{"compound": "monoclinic Ga1 In1 O4 Zn1", "space_group": "P2/m, #10", "system": "Li_Zn-H_i pair, Ga and Zn ordered in rows, charge 0, atom: O with 2 Ga at 1.87 Å, 1 Li at 1.90 Å and 1 Zn at 2.29 Å, 1.9 Å from the defect", "method": "r2SCAN ΔSCF", "remark": "such values missed their lab check", "O 1s XPS chemical shift vs. the equivalent site in the defect-free crystal [eV]": -0.45, "ΔE_B(O 1s) relative to the perfect-crystal O site average [eV]": -0.19, "initial-state term of ΔE_B(O 1s) (defective minus perfect crystal, same site) [eV]": -0.57, "core-hole screening component of the oxygen 1s XPS chemical shift vs. the same crystallographic site in the defect-free crystal [eV]": 0.12}
{"compound": "monoclinic HfO2(010) sandwiched between TiN(001) electrodes with an excess of 3.7 O atoms/nm²", "system": "O atom (bonded to 3 Hf at 2.00 to 2.13 Å; 2.8 Å from the defect's centre; 4.2 Å into the monoclinic HfO2(010) from the electrode's outer plane) at F on O's site (2.0 Å into the monoclinic HfO2(010) from the electrode's outer plane) in a stack", "method": "PBEsol ΔSCF on r2SCAN geometries", "remark": "atoms' shifts narrowly missed their lab check; one small model of the interface", "O 1s CLS vs. the same atom with the defect absent [eV]": 0.17, "initial-state contribution to the O 1s core-level shift relative to the same atom without the defect [eV]": 0.12, "final-state relaxation contribution to the O 1s BE shift vs. the same atom with no defect [eV]": 0.05}
{"compound": "non-crystalline In–Ga–Zn oxide with [In]:[Ga]:[Zn] = 1:2:1", "system": "O atom (neighbours Zn at 1.93 Å (which has 4 O), In at 2.04 Å (5 O), In at 2.20 Å (6 O)), pristine structure from quench run 1", "method": "r2SCAN ΔSCF", "remark": "not checked against measurements; a learned potential made the glass", "O 1s core-level shift (CLS) from the mean O binding energy in the pristine film [eV]": -0.52}
{"compound": "α-cristobalite SiO2(101) with 4.9 single silanols per nm²", "system": "O atom (in Cl2HMoO2; bonded to Mo) of the adsorbed product of the step O-MoOCl3* + H2O → O-MoOCl2(OH)* + HCl (earlier: MoOCl4 binds at O-H and loses Cl as HCl), coverage 0.61 per nm²", "method": "r2SCAN ΔSCF on r2SCAN+rVV10 geometries", "remark": "not checked against measurements; the product may have lower forms", "chemical shift ΔE_b of the oxygen 1s binding energy relative to oxygen bonded to molybdenum in MoOCl4 vapour [eV]": -1.47, "initial-state contribution to the O 1s core-level shift relative to O bonded to Mo in gas-phase MoOCl4 [eV]": -0.91, "O 1s core-level shift minus its initial-state part, relative to O bonded to Mo in gas-phase MoOCl4 [eV]": -0.56}
{"compound": "amorphous In-Ga-Zn oxide (In:Ga:Zn = 5:1:3)", "system": "O atom (of a hydroxyl; neighbours In at 2.17 Å (which has 6 O), In at 2.24 Å (6 O), In at 2.34 Å (6 O); H at 0.973 Å; 0.97 Å from the defect) at an O vacancy holding two H (charge +2; as one H on metal and a hydroxyl; the missing O was bonded to 3 In and 1 Zn; nearest metals In at 2.0 Å, In at 2.5 Å, In at 2.6 Å, Zn at 2.6 Å and In at 3.6 Å)", "method": "LAK ΔSCF on r2SCAN geometries", "remark": "a learned potential made the glass; without the cell's charged background, about 0.2 eV higher per unit of positive charge", "O 1s core-level shift (CLS) from the mean O binding energy in the pristine film [eV]": 1.81}
{"compound": "La-doped HfO2/SiO2 on Si(001)", "system": "O atom (bonded to 4 Hf at 2.16 to 2.44 Å; 5.3 Å into the amorphous HfO2 from the SiO2/HfO2 interface nearest the channel's lower face) in a stack", "method": "PBEsol ΔSCF on HSE06 geometries", "remark": "atoms' shifts narrowly missed their lab check; one small model of the interface; includes this model's interface dipole", "shift in oxygen 1s binding energy from the average for atoms inside the amorphous SiO2 layer atop the channel [eV]": -1.71, "initial-state part of ΔE_B(O 1s) w.r.t. the mean E_B of interior sites in the amorphous SiO2 atop the channel [eV]": -0.27, "final-state (FS) part of the oxygen 1s photoemission shift, measured from the average line inside the amorphous SiO2 atop the channel [eV]": -1.44}
{"compound": "a-Al2O3-coated a-InGa3Zn2O8", "system": "O atom (bonded to 4 Al at 1.80 to 2.07 Å; 4.6 Å into the amorphous Al2O3 from the interface) in a stack", "method": "HSE06 ΔSCF", "remark": "atoms' shifts narrowly missed their lab check; one small model of the interface; includes this model's interface dipole", "ΔBE(O 1s) vs. the amorphous InGa3Zn2O8 interior mean [eV]": 0.58}
{"compound": "uncovered (111) face of iridium", "system": "O atom (bonded to H and C, and to Ir of the surface) of intact adsorbed iPrOH, surface coverage 0.98 nm⁻²", "method": "PBEsol ΔSCF on r2SCAN+rVV10 geometries", "remark": "not checked against measurements", "core-level O 1s binding-energy shift (relative to O bonded to H and C in gaseous iPrOH, after adding the adsorbate-free surface's work function) [eV]": -0.37}
{"compound": "monoclinic HfO2(-111) hydroxylated to 2.3 bridged and 2.3 terminal OH groups/nm²", "system": "O atom (bonded to O and 2 Hf of the surface) of adsorbed atomic O, surface coverage 0.76 nm⁻²", "method": "r2SCAN ΔSCF on r2SCAN+rVV10 geometries", "remark": "not checked against measurements; less sure, as electrons probably drifted into a level that the hole pulls down", "O 1s chemical shift referenced to the oxygen atom bonded to 2 H in the free H2O molecule [eV]": -2.47, "O 1s core-level shift minus its initial-state part, relative to O bonded to 2 H in gas-phase H2O [eV]": -4.06}
{"compound": "non-crystalline In–Ga–Zn oxide with [In]:[Ga]:[Zn] = 1:3:2", "system": "O atom (neighbours Ga at 1.83 Å (which has 4 O), In at 2.16 Å (5 O), In at 2.30 Å (5 O), In at 2.55 Å (4 O); 2.75 Å from the defect) at an O vacancy holding one H (charge -1; as H on metal; the missing O was bonded to 2 In, 1 Ga and 1 Zn; nearest metals Ga at 1.8 Å, In at 1.9 Å, Zn at 2.6 Å, In at 3.0 Å and Ga at 3.6 Å)", "method": "HSE06 ΔSCF on r2SCAN geometries", "remark": "not checked against measurements; a learned potential made the glass; it may ionize in a larger cell; metals trap two of the electrons, and in HSE06 such forms are almost never as stable as charge +1; without the cell's charged background, about 0.2 eV higher per unit of positive charge", "O 1s core-level shift (CLS) from the mean O binding energy in the pristine film [eV]": 0.41}
{"compound": "Al2O3-covered Al0.25Ga0.75N(0001)", "system": "O atom (bonded to 3 Al at 1.78 to 1.93 Å; 3.0 Å from the defect's centre; 5.3 Å into the amorphous Al2O3 from the interface at the Ga face (0001) of Al0.25Ga0.75N) at an O vacancy (charge +1; spin moment 1 μB; 4.8 Å into the amorphous Al2O3 from the interface at the Ga face (0001) of Al0.25Ga0.75N) in a stack", "method": "PBEsol ΔSCF on HSE06 geometries", "remark": "atoms' shifts narrowly missed their lab check; one small model of the interface; the glass has partly ordered; the mean of any spin-split line; atoms move off their sites", "O 1s CLS vs. the same atom with the defect absent [eV]": 0.20}
{"compound": "SiO2 on the polar planes of SiC (4H polytype)", "system": "O atom (bonded to 2 Si at 1.60 to 1.64 Å with an angle of 143°; 3.0 Å from the defect's centre; 1.7 Å into the amorphous SiO2 from the interface at the C face (000-1) of 4H-SiC) at interstitial H (charge +1; at the interface at the C face (000-1) of 4H-SiC) in a stack", "method": "r2SCAN ΔSCF on HSE06 geometries", "remark": "atoms' shifts narrowly missed their lab check; one small model of the interface", "O 1s binding energy shift relative to the average inside the defect-free amorphous SiO2 [eV]": 0.44}
{"compound": "HfO2 (amorphous) between the (111) faces of two platinum electrodes", "system": "O atom (bonded to 2 Hf at 2.06 to 2.07 Å and 1 Pt at 2.21 Å; 2.3 Å into the amorphous HfO2 from the electrode's outer plane) in a stack", "method": "LAK ΔSCF on r2SCAN geometries", "remark": "atoms' shifts narrowly missed their lab check; one small model of the interface; the stack has a lower, rebuilt form; the shift's zero is unsure by a few tenths of an eV", "O 1s XPS chemical shift referenced to the average binding energy of amorphous HfO2 sites 3 to 5.5 Å from the metal [eV]": -0.53}
{"compound": "amorphous HfO2 on amorphous In3GaZn2O8", "system": "O atom (bonded to 3 Hf at 2.04 to 2.16 Å; 6.0 Å into the amorphous HfO2 from the interface) in a stack", "method": "r2SCAN ΔSCF on HSE06 geometries", "remark": "atoms' shifts narrowly missed their lab check; one small model of the interface; includes this model's interface dipole", "ΔBE(O 1s) vs. the amorphous In3GaZn2O8 interior mean [eV]": -0.51}
{"compound": "SiO2 on Si(001) under 1.5% biaxial tension", "system": "O atom (bonded to 2 Si at 1.61 to 1.68 Å with an angle of 131°; 3.1 Å from the defect's centre; 1.4 Å into the amorphous SiO2 from the interface) at a Si dangling bond (backed by three Si, a centre of the Pb family) (charge -1; 0.7 Å into the Si from the interface) in a stack", "method": "r2SCAN ΔSCF on HSE06 geometries", "remark": "atoms' shifts narrowly missed their lab check; one small model of the interface", "O 1s binding energy shift relative to the average inside the defect-free amorphous SiO2 [eV]": -1.57}
{"compound": "amorphous In-Zn-O with In:Zn = 1:2", "system": "O atom (neighbours Zn at 1.88 Å (which has 3 O), In at 2.16 Å (5 O), In at 2.23 Å (6 O), In at 2.51 Å (6 O); 2.62 Å from the defect) at an O vacancy (charge +2; the missing O was bonded to 2 In and 2 Zn; nearest metals In at 2.2 Å, Zn at 2.3 Å, Zn at 2.4 Å, In at 2.6 Å and Zn at 3.4 Å)", "method": "HSE06 ΔSCF on r2SCAN geometries", "remark": "not checked against measurements; a learned potential made the glass; includes a lasting rearrangement of the glass; without the cell's charged background, about 0.2 eV higher per unit of positive charge", "O 1s core-level shift (CLS) from the mean O binding energy in the pristine film [eV]": 0.39}